At the transition-state theory with Eckart tunneling on PBE0-D3(BJ)//ωB97X-D3(BJ) level, the gas-phase protolysis MoH2(EtCp)2 + CH3OH → MoH2(CH3O)(EtCp) + EtCpH (EtCpH: 1-ethylcyclopentadiene) (remark: the same calculation in ωB97M-V missed its lab check on rates; part of the path wasn't followed, so the barrier may be higher) shows a common logarithm of the high-pressure limiting rate coefficient in cm³ molecule⁻¹ s⁻¹ at 100 °C of -36.5, a common logarithm of the high-pressure limiting rate coefficient in cm³ molecule⁻¹ s⁻¹ at 200 °C of -32.0, a common logarithm of the high-pressure limiting rate coefficient in cm³ molecule⁻¹ s⁻¹ at 300 °C of -29.1 and a common logarithm of the high-pressure limiting rate coefficient in cm³ molecule⁻¹ s⁻¹ at 400 °C of -26.9.
At the r2SCAN on HSE06 geometries level, a pair made of carbon incorporated on the oxygen sublattice and silicon incorporated on the gallium sublattice in monoclinic gallium sesquioxide (charge 0, spin 1/2, on the Ga site with 4 O at a mean 1.84 Å and the O site with 3 Ga at a mean 1.87 Å, about C1 symmetry, nucleus: O with 1 Si at 1.67 Å and 2 Ga at 2.01 to 2.06 Å, 2.8 Å from the atom with the most spin) shows a ¹⁷O quadrupole coupling constant of 4.48 MHz and a spin density integrated over the atom's Voronoi cell of 0.024 electrons.